Calculated properties

Formula; Symmetry; Method; Result
C2H10Cl2N2O; P2_1/c, #14; r2SCAN+rVV10 shifted to the HSE06 gap; "refractive index n for 589 nm light polarised at 26° to the c axis 1.65; refractive index along the b axis at 589 nm 1.67; refractive index for 589 nm light polarised at an angle of 39° to the a-axis 1.68"
Ba2InAlO5; Imma; r2SCAN shifted to the HSE06 gap; "refractive index along the a axis at 589 nm 1.93; refractive index along the b axis at 589 nm 1.92; refractive index at 589 nm for light polarized along c 1.95"
C7H7ClCoN2O4; C2/c, #15; r2SCAN+rVV10 shifted to the HSE06 gap; "index of refraction at 589 nm approximately perpendicular to the bc-plane 1.56; refractive index along the b axis at 589 nm 1.65; refractive index n for 589 nm light polarised at 3° to the c axis 1.78"
C20H26Cl6N6O4Pu; P-1, #2; r2SCAN+rVV10 shifted to the HSE06 gap; "refractive index for 589 nm light polarised at an angle of 15° to the a-axis 1.60; refractive index at 589 nm for light polarized at 34° to b 1.78; refractive index n for 589 nm light polarised at 50° to the c axis 1.96"
C10H10AgBF4N4S; P2_12_12, #18; r2SCAN+rVV10 shifted to the HSE06 gap; "refractive index along the a axis at 589 nm 1.75; refractive index along the b axis at 589 nm 1.75; refractive index at 589 nm for light polarized along c 1.84"
TlMnBr6; C2/m, #12; r2SCAN+U+rVV10 shifted to the HSE06 gap; "refractive index along the b axis at 589 nm 1.87; refractive index for 589 nm light polarised at an angle of 51° to the a-axis 2.89; refractive index n for 589 nm light polarised at 32° to the c axis 2.98"
AgSbS2; P2_1/m, #11; r2SCAN+rVV10 shifted to the HSE06 gap; "refractive index n for 589 nm light polarised at 25° to the c axis 3.47; refractive index for 589 nm light polarised at an angle of 33° to the a-axis 4.27; refractive index along the b axis at 589 nm 4.40"
KBr4; P-1, #2; r2SCAN+rVV10 shifted to the HSE06 gap; "refractive index for 589 nm light polarised at an angle of 37° to the a-axis 1.71; refractive index at 589 nm for light polarized at 29° to b 2.79; refractive index n for 589 nm light polarised at 14° to the c axis 3.53"
LiIn2TiCl6; P-1, #2; r2SCAN+U shifted to the HSE06 gap; "refractive index at 589 nm for light polarized at 34° to b 2.07; refractive index n for 589 nm light polarised at 45° to the c axis 2.09; refractive index for 589 nm light polarised at an angle of 33° to the a-axis 2.12"
Na2AmIO6; R-3, #148; r2SCAN shifted to the HSE06 gap; "n_⊥c (λ = 589 nm) 1.97; refractive index at 589 nm for light polarized along c 1.98"
C12H8FeN10; C2/m, #12; r2SCAN+rVV10 shifted to the HSE06 gap; "refractive index at 589 nm normal to the ab plane 1.82; refractive index along the b axis at 589 nm 1.92; refractive index along the a axis at 589 nm 2.05"
Tl3Bi2ScTe6; C2/m, #12; r2SCAN shifted to the HSE06 gap + spin-orbit coupling; "refractive index for 589 nm light polarised at an angle of 29° to the a-axis 4.10; refractive index along the b axis at 589 nm 4.51; refractive index n for 589 nm light polarised at 47° to the c axis 4.59"
WO2Cl2; Pmc2_1, #26; r2SCAN+rVV10 shifted to the HSE06 gap; "refractive index along the a axis at 589 nm 2.34; refractive index along the b axis at 589 nm 2.02; refractive index at 589 nm for light polarized along c 2.06"
MgV5O12; P1, #1; r2SCAN+U shifted to the HSE06 gap; "refractive index at 589 nm for light polarized at 47° to b 2.77; refractive index for 589 nm light polarised at an angle of 29° to the a-axis 2.96; refractive index n for 589 nm light polarised at 30° to the c axis 3.02"
Rb2MgNp3O12; R-3m, #166; r2SCAN shifted to the HSE06 gap; "n_⊥c (λ = 589 nm) 2.06; refractive index at 589 nm for light polarized along c 1.96"
NbF5; Pnma, #62; r2SCAN+rVV10 shifted to the HSE06 gap; "refractive index along the a axis at 589 nm 1.55; refractive index along the b axis at 589 nm 1.60; refractive index at 589 nm for light polarized along c 1.53"